r2SCAN meta-GGA predicts that NiAl2 [P-3m1] has a mass density of 4.636 g/cm^3, a mean nearest-neighbour distance of 2.456 Å, a unit-cell parameter a of 2.772 Å, a unit-cell edge length c of 6.065 Å and a mean bond length between the Al site and its 12 nearest neighbours of 2.708 Å.
HSE06 hybrid DFT predicts that PbMg₂GePAs₃ [P1] has a mass density of 4.639 g/cm^3, a mean nearest-neighbour distance of 2.464 Å, a unit-cell parameter a of 5.977 Å, a b-axis length of 6.021 Å, a unit-cell edge length c of 7.172 Å and a mean bond length between the Ge site and its 4 nearest neighbours of 2.413 Å.
r2SCAN meta-GGA predicts that CuNi3In4 [Im-3m] has a mass density of 9.413 g/cm^3, a mean nearest-neighbour distance of 2.715 Å, a unit-cell parameter a of 6.271 Å and a mean bond length between the Cu site and its 8 nearest neighbours of 2.715 Å.
r2SCAN meta-GGA predicts that BiCa₄Se₂I [I4/mmm] has a mass density of 4.481 g/cm^3, a mean nearest-neighbour distance of 3.074 Å, a unit-cell parameter a of 6.212 Å, a unit-cell edge length c of 12.56 Å and a mean bond length between the Se site and its 6 nearest neighbours of 3.119 Å.
rVV10 predicts that YGeTe₃ [P3̄1m] has a mass density of 5.276 g/cm^3, a mean nearest-neighbour distance of 2.710 Å, a unit-cell parameter a of 7.397 Å, a unit-cell edge length c of 7.231 Å and a mean bond length between the Y site and its 6 nearest neighbours of 3.134 Å.
r2SCAN meta-GGA gives Ti₂TaN₃ [P31m] a mass density of 7.096 g/cm^3, a mean nearest-neighbour distance of 1.983 Å, a unit-cell parameter a of 5.563 Å, a unit-cell edge length c of 5.566 Å and a mean bond length between the Ti site and its 4 nearest neighbours of 1.993 Å.
r2SCAN meta-GGA predicts that InNi₆Ti [P4/mmm] has a mass density of 8.924 g/cm^3, a mean nearest-neighbour distance of 2.523 Å, a unit-cell parameter a of 3.643 Å, a unit-cell edge length c of 7.220 Å and a mean bond length between the Ti site and its 12 nearest neighbours of 2.529 Å.
r2SCAN meta-GGA predicts that AgK₂PO₄ [I4̄2m] has a mass density of 3.511 g/cm^3, a mean nearest-neighbour distance of 1.912 Å, a unit-cell parameter a of 4.927 Å, a unit-cell edge length c of 10.95 Å and a mean bond length between the K site and its 4 nearest neighbours of 2.572 Å.
r2SCAN meta-GGA predicts that Pd₂Mo [Immm] has a mass density of 11.55 g/cm^3, a mean nearest-neighbour distance of 2.724 Å, a unit-cell parameter a of 2.739 Å, a b-axis length of 3.952 Å, a unit-cell edge length c of 8.203 Å and a mean bond length between the Pd site and its 12 nearest neighbours of 2.757 Å.
r2SCAN meta-GGA predicts that SnHfTe₄ [I4̄] has a mass density of 5.569 g/cm^3, a mean nearest-neighbour distance of 2.746 Å, a unit-cell parameter a of 6.412 Å, a unit-cell edge length c of 11.71 Å and a mean bond length between the Hf site and its 4 nearest neighbours of 2.739 Å.
r2SCAN meta-GGA gives In2Al2Sb3As [P-4m2] a mass density of 4.916 g/cm^3, a mean nearest-neighbour distance of 2.674 Å, a unit-cell parameter a of 4.422 Å, a unit-cell edge length c of 12.51 Å and a mean bond length between the Sb site and its 4 nearest neighbours of 2.722 Å.
HSE06 hybrid DFT gives Ca₃Sr₂BaAs₆ [R32] a mass density of 4.107 g/cm^3, a mean nearest-neighbour distance of 2.833 Å, a unit-cell parameter a of 8.180 Å, a unit-cell edge length c of 18.47 Å, a mean interatomic distance between barium and its 6 nearest neighbouring atoms of 3.303 Å and a mean interatomic distance between strontium and its 6 nearest neighbouring atoms of 3.254 Å.
r2SCAN meta-GGA gives AuPd2Al4 [Cmmm] a mass density of 7.729 g/cm^3, a mean nearest-neighbour distance of 2.580 Å, a unit-cell parameter a of 6.204 Å, a b-axis length of 8.525 Å, a unit-cell edge length c of 4.206 Å and a mean bond length between the Au site and its 12 nearest neighbours of 2.781 Å.
r2SCAN+rVV10 gives SnAlTe₃ [P3̄1m] a mass density of 5.438 g/cm^3, a mean nearest-neighbour distance of 2.773 Å, a unit-cell parameter a of 7.134 Å, a unit-cell edge length c of 7.323 Å and a mean bond length between the Sn site and its 4 nearest neighbours of 2.754 Å.
r2SCAN meta-GGA gives HfTiZr₄N₆ [P3m1] a mass density of 8.075 g/cm^3, a mean nearest-neighbour distance of 2.250 Å, a unit-cell parameter a of 3.199 Å, a unit-cell edge length c of 15.67 Å and a mean bond length between the Hf site and its 6 nearest neighbours of 2.239 Å.
In experiments on NiSi2 (cubic, Fm-3m), the density is 4.803 g/cm³. r2SCAN meta-GGA predicts that NiSi2 [Pnnm] has a mass density of 4.724 g/cm^3, a mean nearest-neighbour distance of 2.306 Å, a unit-cell parameter a of 5.535 Å, a b-axis length of 5.603 Å, a unit-cell edge length c of 2.603 Å and a mean bond length between the Ni site and its 8 nearest neighbours of 2.391 Å.
r2SCAN meta-GGA predicts that MoZn₃O₆ [R3] has a mass density of 5.976 g/cm^3, a mean nearest-neighbour distance of 1.895 Å, a unit-cell parameter a of 5.183 Å, a unit-cell edge length c of 13.90 Å and a mean bond length between the Zn site and its 6 nearest neighbours of 2.166 Å.
r2SCAN meta-GGA gives Zn₅Ga [P6̄m2] a mass density of 7.335 g/cm^3, a mean nearest-neighbour distance of 2.669 Å, a unit-cell parameter a of 2.669 Å, a unit-cell edge length c of 14.55 Å and a mean bond length between the Zn site and its 12 nearest neighbours of 2.753 Å.
Measurements on unstrained BaO2 (tetragonal, I4/mmm) find a density of 5.43 g/cm³. r2SCAN meta-GGA gives tetragonal BaO2 [I4/mmm] (-1% uniaxial strain along [100]) a mass density of 5.674 g/cm^3, a mean nearest-neighbour distance of 1.891 Å, a shortest O nearest-neighbour distance of 1.492 Å, a largest O–ligand distance in the first coordination shell of 1.492 Å and an average Poisson strain of 0.305 %.
r2SCAN meta-GGA gives KFr₂IBr₂ [C2/m] a mass density of 4.322 g/cm^3, a mean nearest-neighbour distance of 3.599 Å, a unit-cell parameter a of 27.23 Å, a b-axis length of 5.158 Å, a unit-cell edge length c of 8.940 Å and an interaxial angle β in the conventional cell of 109.2 deg.
DFT (PBEsol) predicts that RhCo₂Y₂Si [C2/m] has a mass density of 7.641 g/cm^3, a mean nearest-neighbour distance of 2.564 Å, a unit-cell parameter a of 8.158 Å, a b-axis length of 5.215 Å, a unit-cell edge length c of 5.013 Å and an interaxial angle β in the conventional cell of 119.6 deg.
r2SCAN meta-GGA predicts that Nb₄Al [I4/m] has a mass density of 7.448 g/cm^3, a mean nearest-neighbour distance of 2.829 Å, a unit-cell parameter a of 7.200 Å, a unit-cell edge length c of 3.428 Å and a mean bond length between the Nb site and its 14 nearest neighbours of 3.038 Å.
r2SCAN meta-GGA predicts that PdMg₂H₄ [I4/mmm] has a mass density of 4.143 g/cm^3, a mean nearest-neighbour distance of 1.829 Å, a unit-cell parameter a of 3.131 Å, a unit-cell edge length c of 13.01 Å and a mean bond length between the Mg site and its 8 nearest neighbours of 2.118 Å.
r2SCAN+rVV10 gives MnSF [P3m1] (remark: not the ground state) a mass density of 3.659 g/cm^3, a mean nearest-neighbour distance of 2.216 Å, a unit-cell parameter a of 3.302 Å, a unit-cell edge length c of 5.094 Å and a mean bond length between the S site and its 3 nearest neighbours of 2.357 Å.